First-principles data

r2SCAN with semicore states gives an O atom (bonded to 3 In and 1 Zn at 2.00 to 2.40 Å) in amorphous In-Ga-Zn-O (In:Ga:Zn = 2:1:1) (non-defective cell, melt-quench realization 1) (remark: such values missed their lab check; a learned potential made the glass) a quadrupole coupling C_Q of ¹⁷O of 3.81 MHz.

r2SCAN + Boltzmann transport with a constant mean free path predicts that YZnSn2 (P4/nmm) (r2SCAN structure) (remark: not checked against measurements) has a transverse orbital magnetoresistance Δρ/ρ (averaged over three axes, with field times mean free path at 100 T nm) of 3.0 %, a transverse orbital magnetoresistance Δρ/ρ (averaged over three axes, with field times mean free path at 1000 T nm) of 68 %, a longitudinal orbital magnetoresistance Δρ/ρ (averaged over three axes, with field times mean free path at 100 T nm) of 2.0 % and a longitudinal orbital magnetoresistance Δρ/ρ (averaged over three axes, with field times mean free path at 1000 T nm) of 37 %.